First-principles data

Cr2In2C (space group P63/mmc, No. 194) by PBEsol => density of electronic states g(E) within roughly 0.2 eV on either side of the Fermi level 0.776 states/eV per atom, near-EF spin polarization -6.70 %, maximum atom-resolved spin moment 0.254 μ_B
Zr2TiPtS8 (space group P2/m), +1.2% uniaxial strain along [010] by rev-vdW-DF2 (remark: doubtful: the gap is so narrow that the bands may be inverted) => hole effective mass mh* harmonically averaged over directions 0.635 m₀